Computed values

Compound & Space group & System & Method & Remark & Result \\
\hline
NiCoAs & F$\bar{4}$3m & Pd-on-Co substitution, 1/8 substitution & OFR2 & - & electronic DOS in a window of about ±0.4 eV centered on the Fermi energy 0.754 states/eV per atom \\
TaHf$_2$Se$_3$Te$_3$ & P3m1 & neutral Hf-site vacancy (next to 6 Te), 36 atoms per supercell & rVV10 & - & electronic DOS in a window of about ±0.4 eV centered on the Fermi energy 0.490 states/eV per atom \\
HgPd$_5$As & P4/mmm & neutral B interstitial, 28 atoms per supercell & PBEsol & - & electronic DOS in a window of about ±0.4 eV centered on the Fermi energy 0.280 states/eV per atom \\
Ca3Ag4Al7 & P-1 & neutral Al vacancy (10-fold site), 28-atom cell & HSE03 & - & electronic DOS in a window of about ±0.4 eV centered on the Fermi energy 0.357 states/eV per atom \\
Zr$_6$C$_2$NSe$_3$ & C2/m & - & HISS & - & electronic DOS in a window of about ±0.4 eV centered on the Fermi energy 0.337 states/eV per atom \\
Pd$_7$La & Fm$\bar{3}$m & Ce-on-La substitution, 1/4 substitution & r2SCAN & - & electronic DOS in a window of about ±0.4 eV centered on the Fermi energy 0.991 states/eV per atom \\
FeZr$_6$Si$_2$ & P31m & - & LDA & - & electronic DOS in a window of about ±0.4 eV centered on the Fermi energy 1.056 states/eV per atom \\
GaPd$_2$La$_5$ & Fmmm & neutral Ga-site vacancy, 32 atoms per supercell & r2SCAN+SOC & doubtful: the average over energy may be far from the value at the Fermi level itself, and can even change the other way & electronic DOS in a window of about ±0.4 eV centered on the Fermi energy 1.076 states/eV per atom \\
LaBaSb & I4/mmm & neutral N interstitial, 30 atoms per supercell & r2SCAN & - & electronic DOS in a window of about ±0.4 eV centered on the Fermi energy 0.991 states/eV per atom \\
CuAg$_2$Co$_5$ & P3m1 & - & LDA & - & electronic DOS in a window of about ±0.4 eV centered on the Fermi energy 0.976 states/eV per atom; spin polarisation near the Fermi level -53.22 %; maximum spin magnetic moment on a single atom 1.587 μB \\
Al$_3$AgNi & I4mm & Zn-on-Al substitution (next to 4 Ag and 8 Al), 1/15 substitution & r2SCAN & - & electronic DOS in a window of about ±0.4 eV centered on the Fermi energy 0.369 states/eV per atom \\
PdIrLaAs$_2$ & P4/nmm & - & HSE06 & - & electronic DOS in a window of about ±0.4 eV centered on the Fermi energy 0.317 states/eV per atom \\